{"formula": "gas-phase protolysis ScCp2Cl + HCOOH → Sc(HCOO)Cp2 + HCl", "xc": "transition-state theory with Eckart tunneling on ωB97M-V//ωB97X-D3(BJ)", "remark": "this method missed its lab check on rates; overstated, as the saddle lies below the reactants", "common logarithm of the limiting high-pressure reaction probability per collision at 100 °C": -2.8, "common logarithm of the limiting high-pressure reaction probability per collision at 200 °C": -3.5, "common logarithm of the limiting high-pressure reaction probability per collision at 300 °C": -4.0, "common logarithm of the limiting high-pressure reaction probability per collision at 400 °C": -4.2}
{"formula": "otherwise H-passivated C(110) diamond surface", "case": "reaction H(g) + SiH2Cl* → SiH2* + HCl(g) (abstraction by a radical) at a surface C atom, H on an adjacent C, 1.07 nm² surface cell", "xc": "transition-state theory on ωB97M-V//r2SCAN+rVV10", "remark": "r2SCAN+rVV10 missed its lab check on barriers", "base-10 logarithm of the per-site rate (s⁻¹, per free site) of barrier crossing from the gas at 1 Torr and 700 °C": 2.0, "base-10 logarithm of the per-site rate (s⁻¹, per free site) of barrier crossing from the gas at 1 Torr and 900 °C": 2.6, "base-10 logarithm of the per-site rate (s⁻¹, per free site) of barrier crossing from the gas at 1 Torr and 1100 °C": 3.1}
{"formula": "elementary step MoBr2* → MoBr* + Br* on Si-terminated MoSi2(10-11) (hexagonal phase)", "xc": "harmonic transition-state theory on optB88-vdW//rev-vdW-DF2", "remark": "the same calculation in rev-vdW-DF2 missed its lab check on barriers; the surface itself rearranges", "300 °C reverse rate constant per site at unit coverages, log10(k/s⁻¹)": 7.1}
{"formula": "gas-phase ligand exchange Sc(Me-amd)Cp2 + BH3 → ScHCp2 + BH2N(C(CH3)(NCH3))(CH3)", "case": "Me-amd: N,N'-dimethylacetamidinate", "xc": "ωB97M-V//ωB97X-D3(BJ)", "Eckart-barrier tunneling enhancement factor at the highest saddle point at 100 °C": 1, "Eckart-barrier tunneling enhancement factor at the highest saddle point at 200 °C": 1, "Eckart-barrier tunneling enhancement factor at the highest saddle point at 300 °C": 1, "Eckart-barrier tunneling enhancement factor at the highest saddle point at 400 °C": 1}
{"formula": "reaction SiH2I2* → SiHI2* + H* on Si-terminated Mo3Si(110) precovered with 3.0 CO per nm²", "case": "surface cell area 1.35 nm²", "xc": "harmonic transition-state theory on rev-vdW-DF2", "remark": "this method missed its lab check on clean surfaces' barriers", "300 °C reverse rate constant per site at unit coverages, log10(k/s⁻¹)": 9.5, "log10 of the unblocked reaction probability per gas-surface encounter at 300 °C (no blocking by the layer)": 0.0}
{"formula": "non-crystalline HfO2 layer over a non-crystalline InGaZn4O7 underlayer", "case": "Ga atom (bonded to 4 O at 1.83 to 1.88 Å; 3.4 Å from the defect's centre; 4.5 Å into the amorphous InGaZn4O7 from the interface) at N on O's site with added H (charge +6; 4.0 Å into the amorphous InGaZn4O7 from the interface) in a stack", "xc": "hybrid DFT (HSE06)", "remark": "one small model of the interface; includes a wider rearrangement of the stack; an unsure alignment; atoms move off their sites", "ground-state intrinsic atomic orbital charge q_IAO of Ga [e]": 1.00}
{"formula": "Al(CH3)2Cl adsorbate on Al-terminated Al3Ti(110) bearing 6.4 I atoms nm⁻²", "case": "surface cell area 1.4 nm²", "xc": "RPBE//rev-vdW-DF2", "remark": "the same calculation in rev-vdW-DF2 missed its lab check on clean surfaces; the surface itself rearranges; the layer rearranges into a lower form than its reference; an adsorbed state may be short-lived", "energy of adsorption (negative = exothermic) [eV]": 0.56}
{"formula": "solid C8H24B2N2 (SMILES CC(C)(C)[NH+]1[BH2-][NH+](C(C)(C)C)[BH2-]1)", "case": "molecular crystal, space group 61 (Pbca), unit cell of 4 formula units", "xc": "r2SCAN-D4//rev-vdW-DF2", "remark": "the same calculation in rev-vdW-DF2 missed its lab check on differences between like compounds; melting and decomposition are ignored", "log₁₀[p_vap(25 °C)/Pa]": 1.3, "log₁₀[p_vap(50 °C)/Pa]": 2.4, "log₁₀[p_vap(100 °C)/Pa]": 4.1, "log₁₀[p_vap(150 °C)/Pa]": 5.5, "T_sub at a vapor pressure of 1 Torr [K]": 316}